Simulation summary

orthorhombic YScPdCu (Amm2, No. 38) / DFT-PBEsol / bulk modulus B0 89 GPa
monoclinic Ca3Al2GaSi2TaO14 (C2, No. 5) / SevenNet-0 (machine-learned potential) / bulk modulus B0 98 GPa
tetragonal AgCuSn4 (P4/mmm, No. 123) / DFT-PBEsol / bulk modulus B0 69 GPa
LiAgCl2 (P-4m2) / PET-MAD-S 1.6 (machine-learned potential) / bulk modulus B0 30 GPa
tetragonal Y2PdGa (P4/mmm, No. 123) / DFT-PBEsol / bulk modulus B0 84 GPa
trigonal LiLaSe2 (P-3m1, No. 164) / DFT-PBEsol / bulk modulus B0 35 GPa
orthorhombic VAg2 (Cmcm, No. 63) / MACE-MPA-0 (machine-learned potential) (remark: not the ground state) / bulk modulus B0 85 GPa
γ-CuI (F-43m), at 2 GPa / DFT (LDA) / bulk modulus B0 66 GPa [observed: CuI (F-43m) at ambient pressure: bulk modulus = 35.5 GPa]